DFT results

At the DFT (r2SCAN) level, an In atom (neighbours O at 2.09, 2.13, 2.24, 2.26, 2.27 and 2.29 Å; nearest metal Ga at 3.07 Å; 4.62 Å from the defect) at an O vacancy (charge +1; the missing O was bonded to 3 In; nearest metals In at 1.8 Å, In at 2.3 Å, In at 2.4 Å, Ga at 2.9 Å and Ga at 3.5 Å) in InGaZnO4 quenched into the amorphous state at 3 K ps⁻¹ (remark: not checked against measurements; a learned potential made the glass; it may ionize in a larger cell; this method's Ga and In couplings were 30 to 70% too small in two measured radicals; the isotropic part lacks core polarization; this form is never the stable one in HSE06) shows a Fermi contact term for ¹¹⁵In of 143 MHz, a principal ¹¹⁵In hyperfine coupling constant of least magnitude of 141 MHz, a ¹¹⁵In A-tensor principal value (middle by absolute value) of 141 MHz and a ¹¹⁵In A-tensor principal value (largest by absolute value) of 146 MHz.